Simulation summary

a-InGaZnO$_4$ at a low density of 5.53 g/cm³, O atom (neighbours Zn at 1.85 Å (which has 3 O), Ga at 1.91 Å (4 O), In at 2.21 Å (6 O), In at 2.41 Å (6 O); 2.69 Å from the defect) at interstitial H (charge 0; as H on metal; nearest metals Zn at 1.8 Å, Zn at 1.8 Å, Zn at 2.8 Å, Ga at 3.1 Å and Ga at 3.1 Å)
functional: LAK on r2SCAN geometries
remark: a learned potential made the glass; the structure isn't a minimum in HSE06; this form is never the stable one in HSE06
net s spin on the atom (in its PAW sphere): 0.002 electrons
net p spin on the atom (in its PAW sphere): 0.056 electrons